Mo2S3Se, two-dimensional (2D) nanosheet, in-plane εxx = εyy = -1% by GGA-PBEsol -> average nearest-neighbor distance 2.403 Å, out-of-plane distance between the outermost atoms 3.295 Å, minimum first-shell distance around Mo 2.378 Å, longest center-to-vertex distance in the Mo coordination polyhedron 2.511 Å
monoclinic Ta2WMo2 (C2/m, No. 12), under biaxial strain of +1.5% in the (001) plane, other dimensions fixed by GGA-PBEsol -> average nearest-neighbor distance 2.770 Å, minimum first-shell distance around Mo 2.764 Å, longest center-to-vertex distance in the Mo coordination polyhedron 2.797 Å
rhombohedral BiAlO3 (R3c, No. 161), using the BiFeO3 cell parameters by GGA-PBE -> average nearest-neighbor distance 1.978 Å, ⟨d⟩ from the Al site to its 6 NNs 2.019 Å
tetragonal Sr2H2ClBr (P4mm, No. 99), ε = +1.6% along [100], all other strain components zero by GGA-PBEsol -> average nearest-neighbor distance 2.690 Å, minimum first-shell distance around H 2.459 Å, longest center-to-vertex distance in the H coordination polyhedron 2.509 Å
rhombohedral InGaZnO4 (indium gallium zinc oxide) (R3m, No. 160), ε = +2.4% along [11-20], all other strain components zero by GGA-PBE -> average nearest-neighbor distance 2.022 Å, minimum first-shell distance around In 2.220 Å, longest center-to-vertex distance in the In coordination polyhedron 2.248 Å
cubic perovskite caesium magnesium fluoride, under biaxial strain of +2.4% in the (001) plane, other dimensions fixed by GGA-PBEsol -> average nearest-neighbor distance 2.287 Å, minimum first-shell distance around Cs 2.987 Å, longest center-to-vertex distance in the Cs coordination polyhedron 3.022 Å
calcio-olivine (calcium orthosilicate), under biaxial strain of +2.4% in the (010) plane, other dimensions fixed by GGA-PBEsol -> average nearest-neighbor distance 1.851 Å, minimum first-shell distance around Si 1.648 Å, longest center-to-vertex distance in the Si coordination polyhedron 1.675 Å
GeGa2Te4, two-dimensional (2D) nanosheet by GGA-PBEsol -> average nearest-neighbor distance 2.761 Å, out-of-plane distance between the outermost atoms 10.11 Å, lattice parameter a 4.004 Å, ⟨d⟩ from the Ga site to its 6 NNs 2.841 Å
tetragonal BaSrIrO4 (I4mm, No. 107), under biaxial strain of +2.4% in the (001) plane, other dimensions fixed by GGA-PBEsol -> average nearest-neighbor distance 2.173 Å, minimum first-shell distance around Ba 2.522 Å, longest center-to-vertex distance in the Ba coordination polyhedron 2.854 Å
Hf3TiO8 (P-4m2), on the lattice of Hf3ZrO8 by GGA-PBE -> average nearest-neighbor distance 2.049 Å, ⟨d⟩ from the Ti site to its 4 NNs 2.012 Å
trigonal HfMo5CN5 (P3m1, No. 156), under biaxial strain of -4.5% in the (11-20) plane, other dimensions fixed by r²SCAN -> average nearest-neighbor distance 2.114 Å, minimum first-shell distance around C 2.105 Å, longest center-to-vertex distance in the C coordination polyhedron 2.132 Å
monoclinic CdMn2ZnSe4 (Pm, No. 6), under biaxial strain of +3% in the (100) plane, other dimensions fixed by GGA-PBE -> average nearest-neighbor distance 2.556 Å, minimum first-shell distance around Se 2.499 Å, longest center-to-vertex distance in the Se coordination polyhedron 2.708 Å